Computed values

HSE06+D3(BJ) run on W_Hf substitutional defect near the interface of amorphous HfO2 on 1L WSe2, 5.9 Å into the amorphous HfO2 from interface 1, at a site bonded to 7 O (remark: one site in one model; this method missed its lab check) finished: isotropic HFCC (183W) of the atom with the largest spin population, charge state +1 = -146.6 MHz